Computed values

Compound, Space group, System, Functional, Remark, Highest-frequency Γ mode without LO–TO splitting [1/cm]
HfZrCN, "P4/mmm, no. 123", -, BLYP, without LO-TO splitting, 502
Ba₂SnTiO₆, "Pmm2, no. 25", -, rigid-ion Morse (force field), doubtful; without LO-TO splitting, 689
Li₂MgZrO₄, "I-4m2, no. 119", "under uniaxial strain of +1.6% in the [001] direction, other dimensions fixed", rigid-ion Morse (force field), without LO-TO splitting, 825
Sn₄GeSi₇, "Cm, no. 8", -, PET-OMat-S (machine-learned potential), without LO-TO splitting, 429